First-principles data

1. Ta5Mo2 (001) in C2/m, film thickness 14.3 Å: DFT (PBEsol) work function φ 3.8 eV
2. YPd5Al2 (100) in I4/mmm, film thickness 8.2 Å: r2SCAN meta-GGA work function φ 4.2 eV
3. Co7Ga3 in C2/m, (110) surface, 7.6 Å film: DFT (PBEsol) work function φ 4.7 eV
4. NbRu5Al4 (110) in P4/mmm, film thickness 8.6 Å: rev-vdW-DF2 work function φ 5.0 eV
5. Sr2RhGa6, thin (10-10)-oriented layer, roughly 10 angstroms thick, using the ordered phase's crystallographic axes: r2SCAN meta-GGA work function φ 2.7 eV
6. Mg4Cu5Zn (110) in P4/mmm, film thickness 6.5 Å: HSE06 hybrid DFT work function φ 4.0 eV
7. Zr2AgAl2 (100) in P4/mbm, film thickness 16.6 Å: HSE06 hybrid DFT work function φ 3.8 eV
8. SrHfP2 (11-20) in R3m, film thickness 11.5 Å: DFT-LDA work function φ 3.3 eV
9. PtNiSb4 (110) in P2/m, film thickness 9.5 Å: r2SCAN meta-GGA work function φ 4.7 eV
10. Ca2Cu2Si (010) in C2/c, film thickness 11.0 Å: r2SCAN+D3(BJ) work function φ 3.2 eV
11. IrPd5 (11-20) in P-6m2, film thickness 8.2 Å: r2SCAN+SOC work function φ 4.8 eV
12. Ca3Zn4 in Immm, (010) surface, 4.4 Å film: r2SCAN meta-GGA work function φ 3.0 eV
13. La2Pd4P3 (100) in I-4m2, film thickness 6.2 Å: r2SCAN meta-GGA work function φ 3.9 eV
14. hcp Ag (10-11) in P6_3/mmc, film thickness 10.9 Å: r2SCAN meta-GGA work function φ 4.2 eV; vs observed: Ag (fcc (A1), Fm-3m): work function 4.5 eV
15. SrIn2Bi, thin (100)-oriented layer, roughly 10 angstroms thick, using the ordered phase's crystallographic axes: DFT-LDA work function φ 3.7 eV
16. LaZrCu (001) in Cmcm, film thickness 4.9 Å: BLYP work function φ 2.0 eV
17. ScAuZnAl (110) in F-43m, film thickness 9.1 Å: r2SCAN meta-GGA work function φ 4.2 eV
18. NiAl2 (100) in Immm, film thickness 7.8 Å: r2SCAN meta-GGA work function φ 4.6 eV
19. TiMo2Al2 in P4/mbm, (100) surface, 6.7 Å film: HSE06 hybrid DFT work function φ 4.1 eV
20. Sc3CoIn2 (110) in P4/mmm, film thickness 6.7 Å: HSE06 hybrid DFT (remark: doubtful) work function φ 4.0 eV
21. Sc5Fe (100) in C2/m, film thickness 20.4 Å: optPBE-vdW work function φ 3.3 eV
22. MgY3N, thin (10-10)-oriented layer, ≈8-Å-thick layer, film plane {211} in the underlying cubic frame, outermost Y exchanged for Sc: r2SCAN meta-GGA work function φ 3.1 eV
23. Sc5Ag4Al (110) in P4/mmm, film thickness 9.6 Å: DFT-LDA work function φ 3.9 eV
24. Pt (311) in Fm-3m, film thickness 4.7 Å: BEEF-vdW work function φ 6.0 eV; vs observed: Pt (fcc, Fm-3m): work function 5.65 eV (298 K)